At the r2SCAN level, MgCo2P2 in I4/mmm shows a net spin moment of 0.00 μ_B/atom.
According to r²SCAN+U, Ca2LaMn4AmO12 in Pm has a net spin moment of 1.00 μ_B/atom.
At the r2SCAN level, CoRh2Ir in I-4m2 shows a net spin moment of 0.70 μ_B/atom.
At the r2SCAN level, tetragonal Ti$_{2}$Ge in I4/mmm shows a net spin moment of 0.00 μ_B/atom.